crystal	case	functional	remark	¹⁷O quadrupole coupling constant (C_Q) [MHz]
non-crystalline InGaZnO4	O atom (bonded to 1 In, 1 Ga and 1 Zn; 3.73 Å from the defect) at an O vacancy (charge +2; the missing O was bonded to 1 Ga and 2 Zn; nearest metals Zn at 2.0 Å, Zn at 2.0 Å, Ga at 2.6 Å, Ga at 2.9 Å and In at 3.7 Å)	LAK on r²SCAN geometries	such values missed their lab check; a learned potential made the glass; includes a lasting rearrangement of the glass	4.75